Simulation summary

compound	space group	case	theory	remark	result
amorphous ZrSiO4	-	reaction Si-O + NH3 → Si-NH2 + H-O of one molecule with one Si-O bond, at one 1.64 Å bond picked for a low transition state, with the attacked Si bonded to 4 O, and the leaving O to 1 Si and 2 Zr at angles of 100° and 137° to the bond	r2SCAN+rVV10	this method missed its lab check on reaction energies; a learned potential made the glass; other bonds change too; the search is unsure in glasses with a metal	ΔGr (T = 25 °C, pi = 1 bar for every gas) 0.33 eV; ΔGr (T = 400 °C, pi = 1 bar for every gas) 0.94 eV; ΔGr (T = 900 °C, pi = 1 bar for every gas) 1.71 eV
interstitial O near the interface of SiO2 on 4H-SiC(11-20)	-	0.8 Å into the amorphous SiO2 from interface 1, bonded to 2 Si at charge +1, bonded to 2 Si at charge -2	HSE06	one site in one model; the defect moves or rebonds away from this site; a charge may be bound only by the small cell	spin-only total magnetic moment of the supercell, charge state +1 1 Bohr magnetons; d(O–Si), shortest bond of the O atom, q = +1 1.596 Å; atomic charge of O in the intrinsic atomic orbital basis, charge state +1 -0.90 e; maximum Hirshfeld spin moment on a single atom (O), charge state +1 0.82 Bohr magnetons
Al(CH3)2 adsorbate on Al-terminated Al3Ti(110) bearing 10.0 Cl atoms nm⁻²	-	A = 1.4 nm²	optB88-vdW//rev-vdW-DF2	the same calculation in rev-vdW-DF2 missed its lab check on clean surfaces; the surface itself rearranges; the layer rearranges into a lower form than its reference; an adsorbed state may be short-lived; may include a further rebuilding of the surface	E_form (ref. Al(s), CH4(g), H2(g)) 0.05 eV
hexagonal La2O3	P-3m1	F on O's site next to Sr on La's site, charge 0, on the O site with 6 La at 2.73 Å	r²SCAN	-	q_Bader(O) averaged over 2 atoms 2.4 Å from the defect center -1.38 e; q_Bader(La) averaged over 2 atoms 3.1 Å from the defect center 2.09 e; q_Bader(La) averaged over 2 atoms 3.2 Å from the defect center 2.08 e; q_Bader(O) averaged over 2 atoms 3.2 Å from the defect center -1.44 e; Bader partial charge q on one oxygen atom lying 3.5 Å from the defect center -1.38 e; Bader partial charge q on one oxygen atom lying 3.6 Å from the defect center -1.37 e
a-La2Si2O7	-	reaction Si-O + HF → Si-F + H-O of one molecule with one Si-O bond, final (product) state at a representative Si–O bond (1.61 Å), attacked Si environment 4 O, leaving O environment 1 Si + 3 La at 94°, 96° and 145° to the bond	r2SCAN+rVV10	a learned potential made the glass; other bonds change too; the attacked bond doesn't fully break	Bader charge on the attacked Si atom 3.24 e; q_Bader(leaving O) -1.49 e; partial charge (Bader) on the molecule's F -0.86 e; atoms-in-molecules (AIM) net charge of the transferred hydrogen 0.66 e
gaseous NiH(Me-amd)	-	Me-amd: N,N'-dimethylacetamidinate	ωB97X-D3(BJ)	-	permanent electric dipole moment (μ) 3.33 D
bare Ge(100) in the p(2×2) buckled-dimer reconstruction	-	Si atom (bonded to H and 3 C) of intact adsorbed SiHMe3, 0.78 nm⁻² coverage	r2SCAN ΔSCF on r2SCAN+rVV10 geometries	not checked against measurements	core-level Si 2p3/2 binding-energy shift (relative to Si bonded to H and 3 C in gaseous SiHMe3) -0.38 eV; initial-state part of the Si 2p3/2 shift (relative to Si bonded to H and 3 C in gaseous SiHMe3) 1.70 eV; final-state (screening) part of the Si 2p3/2 shift (relative to Si bonded to H and 3 C in gaseous SiHMe3) -2.08 eV
fluorinated ZnO(10-10) in the wurtzite structure, 11.9×10¹⁴ F/cm²	-	ligand transfer F* + B(CH3)3 → CH3* + BF(CH3)2, which hands CH3 to a top Zn atom (originally bonded to 4 F and 1 O), cell area 1.34 nm²	r2SCAN+rVV10	this method missed its lab check on barriers; a more strongly bound state lies off this path; the surface is metastable, as it has a lower form	overall activation energy with desorption included, taken as the largest climb from any state to a later one 0.62 eV
AbC AcB structure of the antiparallel (AP) bilayer with MgBr2 above HfSe2	-	site letters run upward, cations lowercase and anions uppercase, layers constrained to equal in-plane lattice constants	r2SCAN+rVV10	not checked against measurements	d_int (distance between the layers' facing atomic planes) 3.254 Å; Δφ (electrostatic potential in vacuum, above minus below) 110.2 mV; interlayer shear frequency ωS in the rigid-layer model 13.9 cm-1; rigid-layer LBM frequency 28.8 cm-1; net electron gain of the top layer from the bottom layer -2.53 ×10¹² cm⁻²
GaN	No. 186	recoiling N atom, wurtzite lattice, 4 Ga nearest neighbours, simulation cell of 192 atoms at 0 K, initial velocity at roughly 3° to [10-10] and 59° to the direction towards a bonded neighbour, along a line passing 0.5 Å from the Ga atom 3.7 Å in front, a single 20.6 eV recoil event	HSE06 on r2SCAN geometries	not checked against measurements	total formation energy of the relaxed residual defects 8.02 eV
isolated Pt adatom at the A-type step (square microfacet) of Cu(111)	-	-	PBEsol	the same calculation in r2SCAN+rVV10 missed its lab check on metal adatoms; the adatom is metastable, as it's lower once it enters or rearranges the surface	adsorption energy at the base of the step, with respect to an isolated atom (negative means binding) -6.117 eV
fluorinated monoclinic ZrO2(-111), with 18.0 F per nm²	-	reaction Zr(tfac)* + F* + Htfac(g) → Zr(tfac)2* + HF(g) (tfac = trifluoroacetylacetonate) at a top Zr atom (originally bonded to 6 F; already out on the surface, 6.4 Å from its lattice site), in a rebuilt form of the surface, 1.33 nm² cell	ωB97M-V//r2SCAN+rVV10	not checked against measurements; crowded by its periodic images; the surface has many rebuilt forms, and lower ones may exist; the surface is metastable, as it has a lower form	reaction energy for uptake of the ligand -0.67 eV
non-crystalline Ga-Zn oxide of metal composition Ga:Zn = 2:1	-	Ga atom (bonded to 4 O; 3.97 Å from the defect) at interstitial H (charge +1; as a hydroxyl; nearest metals Ga at 2.4 Å, Ga at 2.4 Å, Ga at 2.6 Å, Ga at 2.9 Å and Ga at 2.9 Å)	r²SCAN	such values missed their lab check; a learned potential made the glass; includes a lasting rearrangement of the glass	⁷¹Ga C_Q -10.6 MHz; electric-field-gradient (EFG) asymmetry η 0.54
amorphous In-Ga-Zn oxide (In:Ga:Zn = 3:2:1)	-	In atom (bonded to 6 O at 2.11 to 2.42 Å), defect-free, quenched sample 7	HSE06 on r2SCAN geometries	such values missed their lab check, which had only other elements; a learned potential made the glass	¹¹⁵In quadrupolar coupling constant C_Q -107 MHz
dissociation of adsorbed HCl into adsorbed Cl and H on Si-terminated TaSi2(10-12) precovered with 9.2 Cl per nm²	-	A = 1.53 nm²	rev-vdW-DF2	this method missed its lab check on clean surfaces' barriers; the surface itself rearranges; the layer has a lower arrangement that the search missed; the layer rearranges into a higher form than its reference, and a lower one may exist; may include a further rebuilding of the surface; the layer is metastable	activation energy from the adsorbed reactant 1.25 eV
initially bare α-quartz SiO2(0001), closed by siloxane bridges, after replacing 7.0 O per nm² by S	-	cell area 1.44 nm²	RPBE//r2SCAN+rVV10	-	vacuum level shift relative to the unmodified surface, referenced to the electrostatic potential deep in the slab 0.03 eV